Simulation summary

- wurtzite aluminum nitride (space group P6$_3$mc), ($\mathrm{Mg_{Al}}$ + $\mathrm{Mg_{Al}}$) complex, charge 0, spin 1, about Cs symmetry, nucleus: N with 2 Al at 1.87 Å and 2 Mg at 2.02 to 2.19 Å, with the most spin: r2SCAN on HSE06 geometries (remark: in a test radical the isotropic part was over 25% off the all-electron value) a$_{iso}$(¹⁴N) 16.8 MHz, axial part b of the ¹⁴N hyperfine interaction (A∥ = a$_{iso}$ + 2b) 15.4 MHz
- cubic magnesium oxide (space group Fm$\bar{3}$m), ($\mathrm{B_{Mg}}$ + $\mathrm{Ti_{Mg}}$) complex, charge 0, spin 3/2, about C1 symmetry, nucleus: O with 1 B at 1.54 Å and 5 Mg at 2.08 to 2.33 Å, 4.44 Å from the atom with the most spin: PBEsol on HSE06 geometries (remark: a state with opposed spins is lower; the ground state is unsure) a$_{iso}$(¹⁷O) -24.7 MHz, anisotropic part b of the ¹⁷O hyperfine interaction (A∥ = a$_{iso}$ + 2b) -1.58 MHz, quadrupolar coupling constant χ of oxygen-17 -4.16 MHz, spin density integrated over the atom's Voronoi cell 0.041 electrons
- layered hexagonal (held flat) Al0.67Sc0.33N with Si on 8.33% of the cation sites and C on 8.33% of the anion sites, stress-free, one quasi-random Al28Sc16Si4C4N44 cell: r²SCAN (remark: not checked against measurements) a-axis lattice constant 3.417 Å, c-axis lattice constant 4.338 Å
- CoSi2 (space group Fm-3m), Sb migration by the vacancy mechanism, on Si's site, paired with a vacancy of Si: PBEsol on r2SCAN geometries (remark: not checked against measurements; an upper bound; activation energies built on it missed their lab check) migration energy for three-dimensional diffusion 1.66 eV, E$_{saddle}$,max (solute hops) − E$_{min}$ (solute–vacancy pair) 1.20 eV
- a-In–Ga–Zn–O with cation ratio In:Ga:Zn = 2:1:3, O atom (bonded to 2 In, 1 Ga and 1 Zn; 3.54 Å from the defect) at interstitial H (charge -1; as H on metal; nearest metals Zn at 1.7 Å, In at 1.9 Å, Zn at 2.9 Å, Zn at 3.4 Å and Ga at 3.5 Å): HSE06 on r2SCAN geometries (remark: such values missed their lab check; a learned potential made the glass; usually not the lowest form at this charge; includes a lasting rearrangement of the glass) C_Q(¹⁷O) -1.59 MHz
- 3C-silicon carbide (space group F$\bar{4}$3m), ($\mathrm{B_{Si}}$ + $\mathrm{P_{Si}}$) complex, 3C polytype, charge 0, Cs symmetry, local vibrational mode: the 4th highest of 4, mainly a stretch of C-B, in a phonon gap: r²SCAN (remark: its lab check passed, but had no case like this) isotopic shift Δν in the harmonic approximation (¹⁰B relative to ¹¹B at the B atom of the defect) 6.0 cm^-1, Δν$_{harm}$ (¹²C→¹³C, one C at 1.77 Å from defect B) -13.3 cm^-1
- a-Ga$_2$O$_3$, O atom (neighbours Ga at 1.77 Å (which has 4 O), Ga at 1.78 Å (4 O); 1.89 Å from the defect) at an O vacancy (charge +2; the missing O was bonded to 3 Ga; nearest metals Ga at 2.4 Å, Ga at 2.7 Å, Ga at 2.8 Å, Ga at 3.0 Å and Ga at 3.0 Å), smeared by 1 eV, energy axis anchored to the peak position measured for ZnO: LAK with a full core hole on r2SCAN geometries (remark: such values missed their lab check; a learned potential made the glass) oxygen K-edge photoabsorption onset (defined by σ reaching 0.25 Mb) 531.31 eV, normalized first moment of the O K-edge XAS spectrum over 528–548 eV 538.65 eV, oxygen K-edge absorption peak energy (1st of 4 peaks) 535.7 eV, hν at the 2nd of 4 O K-edge absorption maxima 538.0 eV, energy of the 3rd of 4 absorption maxima at the oxygen K edge 541.2 eV, 4th peak energy in O K-XANES (of 4 peaks) 545.5 eV
- hydroxylated α-Al2O3(0001), with 15.3 bridging OH per nm², band of the O-H stretch of hydrogen-bonded OH bonded to two Al (the higher in wavenumber of 2 such; one mode per cell) at the reacting site before the step O-SiMe3* + Al2Me6 → O-Al2Me5* + SiMe4 (earlier: SiMe3(NMe2) binds at O-H and loses NMe2 as HNMe2), 1.4 nm² cell: GGA-PBEsol (remark: such values missed their lab check in r2SCAN+rVV10) vibrational frequency in the harmonic approximation 3674 cm^-1